| compound | space group | case | theory | remark | result |
|---|---|---|---|---|---|
| the reaction Si3H8* → SiH3SiH2SiH2* + H* on Si-terminated tetragonal WSi2(112) | - | - | harmonic transition-state theory on RPBE//rev-vdW-DF2 | the reactant is unbound in this method, so this means little | log10 k_fwd (s⁻¹) at 200 °C 7.9; log10 k_fwd (s⁻¹) at 300 °C 8.5; log10 k_fwd (s⁻¹) at 400 °C 8.9 |
| LaPt | Cmcm | r2SCAN structure, axes a < c < b | r²SCAN + Boltzmann transport with a constant mean free path | this method missed its lab check | single-band carrier concentration at 295 K from the absolute value of the mean RH 6.09 ×10²² cm⁻³; Hall mobility at 295 K normalized to a 1 nm mean free path 0.924 cm2/V·s |
| diamond (C) | - | As–vacancy pair (As_C–V_C), charge +1, spin 1, about D3d symmetry, nucleus: C with 4 C at 1.53 to 1.55 Å, 2.44 Å from the atom with the most spin, mean of 12 alike | HSE06 | - | smallest-magnitude principal component of the carbon-13 HFC tensor 2.05 MHz; ¹³C hyperfine tensor eigenvalue with the second-largest absolute value 2.20 MHz; principal ¹³C hyperfine coupling constant of largest magnitude 6.38 MHz; core-polarization contribution to the ¹³C isotropic hyperfine coupling constant -1.48 MHz |
| non-crystalline Ga-Zn oxide of metal composition Ga:Zn = 1:1 | - | O atom (neighbours Ga at 1.83 Å (which has 2 O), Ga at 1.86 Å (4 O), Ga at 1.93 Å (5 O); 2.95 Å from the defect) at an O vacancy holding one H (charge 0; as H on metal; the missing O was bonded to 2 Ga and 1 Zn; nearest metals Ga at 1.6 Å, Ga at 1.9 Å, Zn at 2.5 Å, Zn at 3.0 Å and Zn at 3.3 Å) | r2SCAN | not checked against measurements; a learned potential made the glass; this form is never the stable one in HSE06 | ¹⁷O Fermi contact term -41.2 MHz; principal ¹⁷O hyperfine coupling constant of smallest magnitude -27.1 MHz; intermediate-magnitude ¹⁷O A-tensor principal component -28.2 MHz; principal ¹⁷O HFCC (largest in magnitude) -68.2 MHz |